Relaxed structures from a DFT study of an O vacancy near the interface of orthorhombic Hf0.5Zr0.5O2(100) on amorphous Al2O3

They can include metastable forms and reference structures, such as a clean host or a free molecule. Learned potentials proposed many of the starting structures, and made any amorphous part.

A periodic cell (Al54Hf25O180Zr25, charge +2), relaxed in r2SCAN:
284
Lattice="11.3069 0 0 0.0483 11.343 0 0 0 24.4208" pbc="T T T"
O 6.22 1.488 0.104
O 1.454 3.398 0.113
O 4.721 4.54 0.143
O 3.506 8.238 0.094
O 4.607 10.645 0.068
O 5.905 7.365 0.209
O 8.008 8.647 0.186
O 8.975 2.109 0.441
O 10.351 10.054 0.417
O 10.951 6.406 0.471
O 1.921 10.935 0.468
Zr 4.201 6.45 0.985
Zr 6.456 11.073 1.049
Zr 1.953 1.654 1.116
Zr 8.835 4.244 1.106
Zr 11.101 8.225 1.314
Hf 1.085 5.056 1.386
Hf 5.587 3.014 1.465
Hf 3.338 9.74 1.51
Hf 9.959 0.619 1.571
Hf 7.55 7.313 1.642
O 3.832 1.792 1.769
O 8.262 10.922 1.928
O 10.64 3.981 1.987
O 1.575 8.597 2.02
O 5.965 6.023 2.153
O 0.495 1.131 2.496
O 7.359 3.401 2.526
O 2.831 5.658 2.474
O 9.5 7.943 2.536
O 5.141 10.246 2.522
O 6.112 1.219 2.697
O 1.645 3.43 2.736
O 8.416 5.694 2.714
O 3.922 8.014 2.71
O 10.603 10.317 2.901
O 0.378 6.439 2.999
O 7.107 8.578 3.145
O 2.688 10.931 3.133
O 9.435 1.756 3.201
O 4.898 3.876 3.2
Zr 4.379 0.672 3.764
Zr 11.173 2.9 3.774
Zr 2.151 7.434 3.767
Zr 8.881 9.7 3.795
Zr 6.599 5.124 3.859
Hf 7.606 1.85 4.095
Hf 3.09 4.104 4.093
Hf 9.901 6.382 4.101
Hf 0.856 10.907 4.123
Hf 5.332 8.682 4.151
O 3.166 2.033 4.6
O 10.02 4.344 4.618
O 0.96 8.852 4.623
O 7.731 11.138 4.623
O 5.457 6.621 4.653
O 0.16 1.294 5.128
O 2.428 5.84 5.095
O 9.222 8.108 5.134
O 6.963 3.537 5.169
O 4.693 10.421 5.155
O 8.12 5.845 5.346
O 5.822 1.321 5.367
O 1.334 3.57 5.384
O 3.578 8.142 5.37
O 10.38 10.373 5.444
O 8.865 2.029 5.822
O 4.369 4.303 5.809
O 11.157 6.567 5.782
O 6.63 8.863 5.821
O 2.098 11.089 5.849
Zr 1.959 1.808 6.422
Zr 8.762 4.097 6.421
Zr 4.245 6.371 6.411
Zr 11.03 8.636 6.429
Zr 6.517 10.926 6.428
Hf 10 0.626 6.747
Hf 0.984 5.148 6.73
Hf 7.787 7.429 6.732
Hf 5.505 2.891 6.755
Hf 3.277 9.709 6.771
O 6.101 6.25 7.225
O 3.8 1.721 7.286
O 10.601 3.985 7.281
O 1.561 8.583 7.287
O 8.334 10.828 7.308
O 0.475 1.119 7.745
O 2.753 5.668 7.698
O 7.279 3.419 7.757
O 9.551 7.953 7.777
O 5.073 10.209 7.82
O 6.158 1.166 8.041
O 8.471 5.681 7.98
O 3.923 7.962 7.998
O 10.666 10.212 8.038
O 1.627 3.402 8.052
O 0.391 6.293 8.44
O 9.413 1.774 8.485
O 4.906 3.985 8.481
O 7.181 8.506 8.456
O 2.701 10.809 8.508
Zr 6.641 5.169 9.024
Zr 2.141 7.388 9.021
Zr 4.403 0.59 9.074
Zr 11.124 2.874 9.07
Zr 8.857 9.721 9.105
Hf 0.838 10.828 9.317
Hf 7.621 1.86 9.435
Hf 3.115 4.006 9.383
Hf 9.904 6.398 9.368
Hf 5.402 8.585 9.422
O 5.381 6.54 9.82
O 3.188 1.969 9.94
O 0.94 8.813 9.912
O 10.07 4.37 9.993
O 7.713 11.182 9.971
O 2.454 5.734 10.245
O 0.194 1.202 10.318
O 7.018 3.595 10.358
O 9.313 8.12 10.426
O 4.745 10.34 10.521
O 8.073 5.898 10.551
O 10.312 10.447 10.638
O 5.741 1.359 10.735
O 1.313 3.487 10.738
O 3.535 8.066 10.666
O 6.8 8.907 11.008
O 8.887 2.025 11.176
O 4.367 4.234 11.22
O 11.133 6.608 11.184
O 2.104 10.921 11.198
Zr 1.872 1.56 11.562
Zr 8.621 4.173 11.677
Zr 4.105 6.278 11.652
Zr 11.07 8.765 11.659
Zr 6.519 10.877 11.728
Hf 0.799 5.054 11.916
Hf 7.89 7.432 11.97
Hf 3.395 9.546 12.117
Hf 10.003 0.621 12.189
Hf 5.334 2.753 12.236
O 5.914 6.851 12.338
O 10.448 4.122 12.671
O 8.445 10.687 12.703
O 3.426 1.994 12.773
O 2.358 5.921 12.755
O 1.513 8.542 12.791
O 0.373 1.645 12.959
O 7.092 3.413 12.989
O 8.325 5.727 13.114
O 9.681 8.097 13.139
O 11.116 10.364 13.124
O 6.127 0.943 13.249
O 5.204 9.809 13.181
O 3.814 7.716 13.438
O 7.388 8.274 13.841
O 9.395 1.983 13.94
O 1.355 3.876 13.941
Al 5.626 7.812 13.888
O 2.871 10.463 13.898
Al 10.945 2.984 13.973
O 4.416 3.84 14.136
Al 2.106 7.17 14.059
Al 8.671 9.527 14.084
Al 2.899 2.932 14.195
Al 1.204 9.93 14.193
Al 7.88 2.736 14.399
O 0.307 6.376 14.474
Al 10.179 7.37 14.748
Al 7.668 5.758 14.751
O 5.921 6.109 14.802
Al 6.389 0.369 14.886
Al 4.209 9.958 15.005
Al 4.478 5.19 15.233
O 1.565 8.435 15.29
O 7.788 10.599 15.258
O 8.049 4.163 15.444
Al 0.951 4.972 15.426
O 2.753 5.828 15.396
O 10.013 9.074 15.414
O 5.263 8.54 15.479
O 6.926 1.872 15.568
O 2.409 2.111 15.565
O 10.78 3.89 15.608
O 0.782 11.002 15.629
O 8.918 6.606 15.745
O 5.065 11.306 15.841
Al 1.708 0.902 16.494
O 3.21 9.937 16.518
Al 11.011 9.999 16.57
Al 9.34 4.026 16.661
Al 8.224 10.321 16.942
O 4.448 4.899 16.996
Al 6.117 8.141 16.971
Al 2.187 8.639 16.955
Al 7.285 2.022 17.265
O 9.042 2.364 17.276
O 1.135 5.24 17.253
O 7.849 8.647 17.314
O 6.635 6.464 17.423
O 9.821 10.951 17.437
Al 2.9 5.672 17.495
Al 4.33 10.945 17.504
Al 8.519 6.888 17.64
O 0.517 1.44 17.713
O 7.295 0.296 17.763
O 3.049 7.391 17.813
O 0.677 9.173 17.796
O 2.829 0.645 17.861
O 5.293 9.33 17.924
Al 5.915 4.91 18
O 8.916 5.086 18.014
Al 10.158 1.265 18.116
O 6.418 3.228 18.113
O 10.266 7.141 18.27
Al 0.167 5.842 18.625
O 5.047 0.096 19.08
Al 1.684 1.133 19.157
O 3.076 5.37 19.33
Al 11.27 8.348 19.254
Al 6.942 0.003 19.464
O 1.134 7.013 19.52
Al 4.954 9.254 19.615
O 10.162 2.07 19.73
O 1.648 2.873 19.731
O 10.776 4.732 19.816
O 5.812 4.989 19.783
O 7.841 6.804 19.769
Al 2.981 7.286 19.797
O 3.154 9.236 19.797
O 0.552 11.25 19.95
Al 8.949 5.136 19.961
O 8.74 0.095 20.149
O 4.897 7.536 20.104
O 9.743 8.931 20.124
Al 3.058 3.869 20.216
O 6.777 1.54 20.301
O 4.435 2.776 20.267
Al 6.267 3.298 20.304
O 8.1 3.65 20.327
O 6.515 9.875 20.315
Al 0.038 3.177 20.391
O 2.79 0.585 20.523
Al 4.503 1.014 20.472
Al 8.578 1.909 20.622
Al 6.206 6.489 20.58
Al 2.03 10.3 20.689
Al 10.306 10.606 20.68
O 0.731 9.015 20.904
Al 8.735 7.759 21.077
O 9.167 6.035 21.587
O 2.769 7.24 21.847
O 5.071 0.014 21.943
O 2.53 4.273 21.926
O 7.253 8.382 22.036
Al 6.568 10.171 22.045
O 0.238 2.725 22.104
O 6.22 3.174 22.205
Al 0.103 8.057 22.227
O 6.264 6.022 22.339
O 8.802 1.973 22.375
O 0.311 6.299 22.397
O 2.685 10.161 22.403
O 10.442 10.644 22.45
Al 1.998 5.839 22.61
O 9.718 8.162 22.701
Al 1.844 2.908 22.87
Al 3.718 0.054 23.128
Al 2.633 8.531 23.069
Al 5.933 4.545 23.243
Al 9.981 5.902 23.235
O 7.603 10.777 23.317
O 2.846 1.569 23.369
Al 7.383 2.295 23.414
Al 10.225 2.414 23.398
Al 7.152 7.265 23.416
O 0.911 8.776 23.637
Al 9.072 9.69 23.558
O 9.974 4.174 23.733
Al 0.425 10.69 23.795
O 11.247 1.113 24.264
O 2.341 5.895 24.336
O 8.373 6.137 24.328
O 7.093 3.823 24.405

A periodic cell (Al54Hf25O180Zr25), relaxed in r2SCAN:
284
Lattice="11.3069 0 0 0.0483 11.343 0 0 0 24.4208" pbc="T T T"
O 7.05 3.81 0.005
O 3.533 8.242 0.004
O 6.226 1.481 0.134
O 7.994 8.568 0.074
O 4.473 10.783 0.073
O 1.394 3.461 0.153
O 4.665 4.478 0.193
O 5.903 7.307 0.191
O 8.935 2.136 0.432
O 10.148 10.191 0.392
O 10.941 6.448 0.493
O 1.817 11.003 0.516
Zr 4.173 6.473 0.986
Zr 6.396 11.035 0.993
Zr 1.896 1.692 1.12
Zr 8.807 4.26 1.072
Zr 11.064 8.348 1.229
Hf 1.048 5.102 1.403
Hf 3.238 9.719 1.396
Hf 5.552 2.998 1.486
Hf 9.891 0.647 1.552
Hf 7.542 7.299 1.591
O 3.777 1.817 1.797
O 8.181 10.939 1.949
O 10.596 3.989 2.003
O 1.53 8.566 2.025
O 5.952 6.026 2.157
O 0.429 1.148 2.5
O 7.328 3.393 2.547
O 2.806 5.652 2.502
O 9.461 7.946 2.499
O 5.072 10.211 2.462
O 6.053 1.203 2.72
O 8.396 5.69 2.705
O 3.877 7.994 2.679
O 1.603 3.435 2.757
O 10.586 10.29 2.858
O 0.363 6.382 3.07
O 7.07 8.573 3.107
O 2.641 10.904 3.124
O 9.385 1.746 3.224
O 4.878 3.884 3.226
Zr 4.317 0.642 3.728
Zr 8.843 9.69 3.746
Zr 11.13 2.904 3.767
Zr 6.585 5.119 3.843
Zr 2.118 7.423 3.756
Hf 7.552 1.839 4.091
Hf 3.06 4.103 4.09
Hf 9.874 6.384 4.076
Hf 5.292 8.671 4.099
Hf 0.82 10.905 4.101
O 3.139 2.023 4.604
O 9.979 4.343 4.631
O 5.421 6.611 4.646
O 0.927 8.85 4.624
O 7.705 11.119 4.628
O 0.137 1.29 5.13
O 2.404 5.835 5.114
O 9.197 8.109 5.114
O 4.673 10.401 5.129
O 6.932 3.532 5.184
O 8.088 5.845 5.345
O 5.792 1.304 5.384
O 1.304 3.565 5.393
O 3.549 8.136 5.357
O 10.351 10.375 5.425
O 8.834 2.023 5.834
O 4.333 4.289 5.831
O 11.117 6.563 5.801
O 6.599 8.844 5.801
O 2.077 11.082 5.841
Zr 1.942 1.802 6.41
Zr 8.74 4.093 6.412
Zr 4.228 6.364 6.399
Zr 11.009 8.633 6.408
Zr 6.501 10.906 6.407
Hf 9.98 0.621 6.733
Hf 0.964 5.149 6.725
Hf 7.766 7.427 6.715
Hf 5.488 2.88 6.753
Hf 3.256 9.7 6.752
O 6.084 6.242 7.228
O 3.78 1.713 7.294
O 10.581 3.977 7.288
O 1.543 8.573 7.284
O 8.316 10.818 7.309
O 0.457 1.112 7.742
O 2.737 5.663 7.704
O 7.264 3.41 7.769
O 9.531 7.949 7.77
O 5.05 10.202 7.807
O 8.457 5.676 7.98
O 3.911 7.955 7.995
O 10.654 10.205 8.03
O 6.143 1.157 8.054
O 1.613 3.396 8.056
O 7.165 8.507 8.448
O 9.401 1.76 8.492
O 4.897 3.978 8.494
O 0.381 6.285 8.451
O 2.688 10.8 8.505
Zr 6.634 5.158 9.023
Zr 2.134 7.38 9.018
Zr 4.393 0.578 9.07
Zr 11.11 2.865 9.066
Zr 8.847 9.712 9.098
Hf 0.825 10.82 9.309
Hf 7.61 1.851 9.44
Hf 3.102 4.002 9.378
Hf 9.892 6.389 9.363
Hf 5.393 8.582 9.418
O 5.378 6.537 9.822
O 3.19 1.966 9.942
O 0.938 8.806 9.912
O 10.059 4.36 9.995
O 7.712 11.174 9.978
O 2.454 5.728 10.248
O 0.198 1.192 10.317
O 7.011 3.587 10.373
O 9.313 8.111 10.422
O 4.749 10.331 10.518
O 8.068 5.889 10.553
O 10.311 10.436 10.635
O 1.309 3.481 10.739
O 3.534 8.063 10.669
O 5.738 1.345 10.754
O 6.801 8.896 11.004
O 8.889 2.015 11.18
O 4.366 4.226 11.238
O 11.132 6.596 11.188
O 2.116 10.915 11.198
Zr 1.881 1.551 11.556
Zr 8.624 4.167 11.685
Zr 4.116 6.275 11.651
Zr 11.075 8.754 11.663
Zr 6.523 10.865 11.744
Hf 0.809 5.048 11.923
Hf 7.894 7.425 11.978
Hf 3.405 9.541 12.129
Hf 10.009 0.608 12.191
Hf 5.346 2.746 12.25
O 5.922 6.838 12.345
O 10.456 4.107 12.675
O 2.371 5.927 12.747
O 8.46 10.67 12.71
O 3.435 1.967 12.779
O 1.523 8.531 12.798
O 0.387 1.629 12.954
O 7.106 3.401 13.006
O 8.328 5.716 13.12
O 9.691 8.076 13.135
O 11.136 10.357 13.113
O 5.209 9.82 13.18
O 6.163 0.939 13.271
O 3.837 7.71 13.445
O 7.39 8.282 13.829
O 9.413 1.956 13.933
O 1.38 3.87 13.904
Al 5.646 7.778 13.918
O 2.884 10.447 13.913
Al 10.967 2.962 13.969
Al 2.134 7.156 14.07
Al 8.684 9.514 14.101
Al 2.906 2.905 14.201
O 4.439 3.79 14.158
Al 1.215 9.916 14.205
Al 7.902 2.71 14.41
O 0.334 6.356 14.479
Al 7.71 5.726 14.784
O 5.953 6.074 14.794
Al 10.202 7.353 14.753
Al 6.413 0.367 14.915
Al 4.228 9.956 15.031
Al 4.519 5.153 15.244
O 1.605 8.422 15.298
O 7.799 10.58 15.274
O 8.133 4.128 15.444
Al 0.99 4.943 15.42
O 2.797 5.802 15.371
O 10.062 9.06 15.385
O 5.29 8.53 15.505
O 6.957 1.866 15.599
O 2.346 2.124 15.57
O 10.839 3.829 15.607
O 0.793 10.989 15.631
O 8.934 6.617 15.737
O 5.072 11.319 15.847
Al 1.665 0.912 16.524
O 3.247 9.938 16.545
Al 11.023 9.981 16.577
Al 9.41 3.925 16.685
O 4.489 4.89 17.003
Al 6.134 8.144 17.025
Al 2.223 8.641 16.965
Al 8.211 10.311 16.976
O 1.196 5.228 17.231
Al 7.296 2.01 17.314
O 7.869 8.633 17.33
O 9.059 2.296 17.351
O 6.67 6.453 17.405
O 9.818 10.901 17.42
Al 2.951 5.673 17.488
Al 4.348 10.967 17.542
Al 8.565 6.865 17.697
O 7.263 0.272 17.777
O 0.465 1.393 17.755
O 3.119 7.393 17.775
O 0.73 9.198 17.801
O 2.819 0.662 17.863
O 9.051 5.048 17.973
O 5.351 9.385 17.973
O 6.453 3.265 18.114
Al 5.94 4.945 18.055
O 10.361 7.165 18.207
Al 10.11 1.149 18.284
Al 0.236 5.873 18.586
O 5.058 0.183 19.098
Al 1.661 1.137 19.168
O 3.141 5.38 19.307
Al 11.335 8.355 19.26
Al 6.942 0.029 19.514
O 1.222 7.035 19.487
O 8.058 6.729 19.629
O 1.703 2.896 19.74
Al 5.022 9.245 19.685
O 10.242 2.153 19.79
O 10.879 4.78 19.791
O 5.937 5.05 19.832
Al 3.085 7.272 19.785
O 3.21 9.235 19.831
O 8.881 0.186 19.925
Al 9.049 5.12 19.919
O 0.549 11.234 19.944
O 5.011 7.497 19.962
O 9.778 8.94 20.051
Al 3.088 3.919 20.241
O 6.88 1.596 20.27
O 4.471 2.849 20.256
Al 6.329 3.34 20.331
O 8.164 3.684 20.348
Al 0.113 3.247 20.407
O 2.755 0.6 20.523
Al 4.445 1.096 20.461
O 6.504 9.967 20.459
Al 8.642 1.96 20.615
Al 10.316 10.583 20.649
Al 6.356 6.587 20.666
Al 2.048 10.285 20.73
O 0.748 9.018 20.927
Al 8.888 7.673 21.02
O 9.303 5.968 21.56
O 3.016 7.252 21.779
O 7.295 7.933 21.754
O 2.553 4.366 21.945
O 4.977 0.345 21.988
O 0.248 2.814 22.121
O 6.232 3.14 22.216
Al 6.036 10.116 22.188
O 8.803 1.954 22.382
O 6.129 5.924 22.386
O 0.426 6.407 22.449
Al 0.22 8.165 22.355
O 2.666 10.157 22.438
O 10.344 10.692 22.412
Al 2.124 5.999 22.638
O 9.747 8.184 22.629
Al 3.793 8.666 22.678
Al 1.82 3.047 22.912
Al 3.599 0.167 23.094
Al 10.049 5.935 23.224
Al 5.847 4.473 23.271
Al 7.115 7.18 23.342
O 7.384 10.648 23.287
O 2.739 1.657 23.409
Al 7.369 2.281 23.414
Al 10.22 2.451 23.382
Al 8.975 9.704 23.463
O 9.994 4.2 23.745
O 0.698 8.925 23.831
Al 0.327 10.729 23.805
O 11.201 1.163 24.257
O 8.371 6.098 24.307
O 2.37 5.901 24.38

A periodic cell (Al54Hf25O180Zr25, charge +2), relaxed in r2SCAN:
284
Lattice="11.3069 0 0 0.0483 11.343 0 0 0 24.4208" pbc="T T T"
O 7.846 8.705 0.035
O 6.248 1.488 0.129
O 1.353 3.435 0.14
O 7.047 3.857 0.069
O 3.46 8.251 0.096
O 4.55 10.692 0.066
O 4.636 4.465 0.212
O 5.842 7.358 0.199
O 10.271 10.047 0.363
O 1.899 10.952 0.426
O 8.938 2.146 0.452
O 10.918 6.424 0.474
Zr 4.163 6.448 0.986
Zr 6.418 11.044 1.02
Zr 1.913 1.69 1.133
Zr 8.809 4.297 1.134
Zr 11.071 8.255 1.297
Hf 1.043 5.087 1.405
Hf 5.564 2.998 1.513
Hf 3.303 9.748 1.506
Hf 9.918 0.613 1.569
Hf 7.496 7.339 1.571
O 3.795 1.794 1.785
O 8.225 10.915 1.91
O 10.603 4.007 2.017
O 1.542 8.616 2.025
O 5.944 6.038 2.146
O 0.455 1.134 2.491
O 2.793 5.667 2.489
O 9.449 7.971 2.475
O 5.108 10.245 2.511
O 7.351 3.412 2.571
O 6.085 1.214 2.715
O 1.613 3.433 2.744
O 8.381 5.736 2.701
O 3.893 8.015 2.706
O 10.58 10.312 2.875
O 0.344 6.465 3.005
O 7.074 8.588 3.11
O 2.654 10.939 3.128
O 9.407 1.744 3.201
O 4.88 3.892 3.224
Zr 4.353 0.667 3.77
Zr 11.14 2.901 3.782
Zr 2.13 7.442 3.77
Zr 8.846 9.699 3.774
Zr 6.588 5.139 3.858
Hf 7.58 1.859 4.11
Hf 3.064 4.11 4.104
Hf 9.873 6.391 4.093
Hf 5.313 8.68 4.143
Hf 0.827 10.908 4.122
O 3.149 2.039 4.604
O 9.99 4.354 4.618
O 0.941 8.86 4.626
O 7.713 11.137 4.619
O 5.433 6.624 4.653
O 0.144 1.295 5.129
O 2.403 5.848 5.104
O 9.206 8.114 5.111
O 6.936 3.552 5.189
O 4.678 10.418 5.151
O 8.1 5.855 5.345
O 5.806 1.322 5.378
O 1.309 3.574 5.387
O 3.559 8.145 5.372
O 10.363 10.377 5.436
O 8.852 2.037 5.823
O 4.335 4.303 5.826
O 11.131 6.569 5.782
O 6.619 8.863 5.808
O 2.086 11.092 5.844
Zr 1.949 1.811 6.424
Zr 8.745 4.106 6.426
Zr 4.23 6.374 6.418
Zr 11.018 8.638 6.425
Zr 6.507 10.925 6.429
Hf 9.988 0.627 6.746
Hf 0.967 5.155 6.734
Hf 7.771 7.434 6.733
Hf 5.491 2.897 6.763
Hf 3.262 9.712 6.774
O 6.088 6.254 7.23
O 3.789 1.72 7.29
O 10.588 3.988 7.281
O 1.547 8.586 7.29
O 8.323 10.828 7.307
O 0.465 1.118 7.743
O 2.741 5.672 7.707
O 7.272 3.42 7.769
O 9.538 7.956 7.771
O 5.063 10.209 7.819
O 6.15 1.167 8.047
O 8.46 5.687 7.981
O 3.912 7.965 8.007
O 10.659 10.213 8.038
O 1.617 3.406 8.053
O 0.383 6.3 8.443
O 9.407 1.77 8.485
O 4.899 3.991 8.489
O 7.172 8.512 8.456
O 2.695 10.81 8.513
Zr 6.637 5.168 9.032
Zr 2.137 7.389 9.031
Zr 4.401 0.588 9.079
Zr 11.116 2.871 9.071
Zr 8.854 9.718 9.108
Hf 0.832 10.824 9.319
Hf 7.617 1.859 9.441
Hf 3.105 4.013 9.385
Hf 9.898 6.397 9.371
Hf 5.398 8.589 9.432
O 5.382 6.545 9.831
O 3.194 1.975 9.939
O 0.944 8.813 9.92
O 10.06 4.369 9.983
O 7.718 11.179 9.975
O 0.201 1.2 10.318
O 2.449 5.738 10.258
O 7.008 3.593 10.37
O 9.316 8.119 10.431
O 4.752 10.341 10.532
O 8.071 5.897 10.554
O 10.321 10.441 10.642
O 5.746 1.351 10.741
O 1.313 3.488 10.736
O 3.543 8.071 10.688
O 6.8 8.902 11.014
O 8.893 2.022 11.173
O 4.365 4.241 11.225
O 11.138 6.604 11.188
O 2.118 10.921 11.211
Zr 1.884 1.559 11.559
Zr 8.632 4.174 11.678
Zr 4.124 6.284 11.665
Zr 11.079 8.758 11.671
Zr 6.532 10.874 11.741
Hf 0.826 5.061 11.92
Hf 7.897 7.43 11.983
Hf 3.417 9.554 12.142
Hf 10.011 0.614 12.188
Hf 5.353 2.761 12.224
O 5.925 6.846 12.361
O 10.466 4.119 12.658
O 8.463 10.67 12.701
O 3.447 1.982 12.765
O 2.381 5.938 12.763
O 1.532 8.544 12.805
O 0.388 1.631 12.959
O 7.103 3.421 12.984
O 8.34 5.723 13.116
O 11.127 10.357 13.132
O 9.7 8.081 13.151
O 5.225 9.835 13.212
O 6.18 0.956 13.259
O 3.843 7.733 13.48
O 7.402 8.277 13.843
O 9.405 1.969 13.923
O 1.384 3.877 13.901
Al 5.656 7.782 13.942
O 2.894 10.457 13.931
Al 10.961 2.974 13.95
O 4.451 3.821 14.136
Al 2.137 7.167 14.078
Al 8.697 9.516 14.088
Al 2.925 2.933 14.178
Al 1.225 9.919 14.196
Al 7.877 2.703 14.38
O 0.34 6.365 14.499
Al 7.698 5.73 14.762
O 5.952 6.086 14.812
Al 10.194 7.347 14.77
Al 6.406 0.356 14.895
Al 4.244 9.938 15.031
Al 4.529 5.15 15.26
O 1.599 8.43 15.305
O 7.816 10.593 15.262
O 8.085 4.125 15.423
Al 0.995 4.941 15.419
O 2.805 5.8 15.407
O 10.038 9.057 15.421
O 5.32 8.536 15.54
O 6.925 1.869 15.578
O 2.407 2.148 15.56
O 10.826 3.85 15.584
O 0.811 10.987 15.634
O 8.925 6.589 15.75
O 5.085 11.301 15.859
Al 1.694 0.93 16.467
Al 9.385 3.962 16.624
O 3.291 9.881 16.568
Al 11.053 9.965 16.573
Al 8.267 10.294 16.938
O 4.501 4.849 17.024
Al 2.231 8.61 16.965
Al 6.142 8.148 17.058
O 1.196 5.18 17.244
Al 7.294 2.02 17.269
O 9.056 2.321 17.273
O 6.632 6.446 17.443
O 7.879 8.634 17.353
O 9.86 10.914 17.433
Al 2.951 5.639 17.486
Al 4.346 10.968 17.531
O 0.498 1.472 17.678
Al 8.537 6.83 17.698
O 7.338 0.286 17.756
O 2.795 0.623 17.833
O 3.097 7.361 17.816
O 0.727 9.147 17.797
O 8.962 4.999 17.966
Al 10.156 1.219 18.128
Al 5.949 4.892 18.085
O 5.406 9.399 18.076
O 6.421 3.164 18.207
O 10.344 7.091 18.18
Al 0.203 5.792 18.587
O 5.081 0.338 19.008
Al 1.624 1.118 19.105
Al 11.304 8.28 19.213
O 3.131 5.354 19.326
Al 6.913 11.29 19.4
O 1.169 6.957 19.509
O 8.024 6.676 19.604
O 1.67 2.861 19.733
O 10.222 2.003 19.758
O 10.798 4.683 19.767
Al 3.016 7.238 19.794
O 3.192 9.21 19.825
Al 4.984 9.155 19.756
O 5.964 4.995 19.871
Al 8.961 5.018 19.896
O 0.522 11.183 19.86
O 8.759 0.029 20.072
O 4.921 7.442 20.093
O 9.773 8.84 20.068
Al 3.051 3.888 20.238
O 4.46 2.843 20.309
O 8.132 3.49 20.279
Al 4.345 1.099 20.411
Al 0.06 3.161 20.39
Al 6.307 3.281 20.407
O 2.7 0.572 20.456
O 6.814 1.308 20.625
O 6.328 10.05 20.568
Al 2.01 10.271 20.646
Al 10.311 10.515 20.611
Al 8.659 1.807 20.663
Al 6.304 6.535 20.716
O 0.734 8.985 20.881
Al 8.803 7.596 20.991
O 9.184 5.881 21.551
O 7.22 7.887 21.702
O 2.503 4.306 21.936
O 2.767 7.255 21.85
Al 6.521 11.212 21.902
O 4.833 0.442 22.018
O 0.22 2.767 22.116
Al 0.067 8.079 22.221
O 6.299 3.144 22.272
O 8.845 1.956 22.41
O 6.054 5.922 22.434
O 0.287 6.324 22.401
O 2.658 10.183 22.371
O 10.42 10.611 22.388
Al 1.976 5.877 22.616
O 9.661 8.136 22.642
Al 1.792 2.985 22.907
Al 2.618 8.559 23.053
Al 3.562 0.11 23.199
Al 9.94 5.904 23.215
O 7.58 10.884 23.229
Al 5.838 4.465 23.311
Al 7.031 7.244 23.329
O 2.721 1.628 23.433
Al 10.239 2.448 23.422
Al 7.484 2.345 23.536
Al 8.996 9.706 23.461
O 0.881 8.798 23.623
O 9.936 4.192 23.765
Al 0.369 10.694 23.773
O 11.191 1.105 24.264
O 2.311 5.9 24.345
O 8.334 6.18 24.306
